We ran r²SCAN on B at the coincidence interface of Ru(0001) with bcc Ta(110) (most stable site, one solute atom per 0.76 nm², matched at 6:5 surface cells, rotated by 19.5°, Ta strained by 0.2% and -1.8%) (remark: an idealized interface, with no sites tried inside the Ta) and found that its d_min(B-Ru) at the B solute is 1.98 Å, its d_min(B-Ta) at the B solute is 2.14 Å, its net atomic charge of the B solute (Bader) is -0.80 e and its Voronoi polyhedral volume of the B solute atom is 10.2 Å³.